Computed values

| compound | space group | functional | relative excess of the density of states just below the Fermi level over that just above [%] | smaller of the densities of states just below and just above the Fermi level [per eV per atom] |
|---|---|---|---|---|
| KRu2Ge2 | I4/mmm | r2SCAN | 54 | 0.37 |
| Sc3CoNi2Sb3 | P3m1 | r2SCAN | 55 | 0.29 |
| rhombohedral Ni3Se2 | R32 | r2SCAN | 5 | 0.39 |